Relaxed structures from a DFT study of Zn2SnO4 (P4122) with Mo on 6.25% of the Zn sites (1.5×10²¹ cm⁻³); periodic array of neutral dopants, site beside 6 O, at the undoped r2SCAN lattice

They can include metastable forms, forms that only their symmetry keeps from distorting, and reference structures, such as a clean host or a free molecule. Many lattices were held, and may come from another functional.

A doped cell (1 Mo, 32 O, 8 Sn and 15 Zn atoms, net moment 3 μB), relaxed in r2SCAN on the undoped crystal's lattice:
56
Lattice="6.133 6.133 0 -6.133 6.133 0 0 6.133 8.6148" pbc="T T T"
Mo -0.002 1.45 0.002
Zn -0.002 7.512 0.001
Sn 3.008 7.554 0.015
O -1.574 2.907 0.09
O -1.546 6.162 0.058
O 4.561 6.2 0.052
O -1.571 9.071 0.075
Zn 1.547 4.577 1.103
Zn 1.543 10.699 1.099
O -2.925 7.709 2.061
O -0.053 7.7 2.085
O 3.203 7.698 2.08
O 6.062 7.693 2.116
Sn -1.471 3.08 2.2
O -2.938 4.572 2.234
O -0.067 4.552 2.218
Zn -1.362 6.135 2.158
Sn -1.426 9.202 2.154
O -2.932 10.69 2.231
O -0.074 10.724 2.207
Zn -1.431 12.256 2.193
Zn -4.55 7.697 3.244
Zn 1.544 7.687 3.234
O -1.555 6.09 4.247
O -1.573 9.338 4.226
Zn -0.001 4.756 4.316
O 4.549 9.351 4.254
Sn -3.068 10.825 4.309
Zn -0.004 10.891 4.303
Sn 3.065 10.869 4.309
O -1.569 12.207 4.263
O 1.565 6.073 4.355
O -4.563 9.337 4.391
O 1.582 9.35 4.364
O 1.552 12.223 4.371
Zn -1.586 7.698 5.373
Zn -1.55 13.821 5.384
Zn 1.426 6.123 6.425
Sn 1.467 9.213 6.418
O -6.063 10.724 6.412
O -3.204 10.69 6.387
O 0.064 10.685 6.399
O 2.935 10.705 6.384
O 0.067 7.693 6.502
O 2.926 7.697 6.539
Zn 1.36 12.269 6.46
O 0.048 13.832 6.532
Sn 1.423 15.334 6.464
O 2.922 13.841 6.557
Zn -1.549 10.71 7.515
Zn 4.586 10.698 7.519
O 1.57 9.039 8.528
O 1.567 15.204 8.543
O -4.564 12.333 8.567
O 1.543 12.296 8.56
Sn -3.011 13.687 8.603
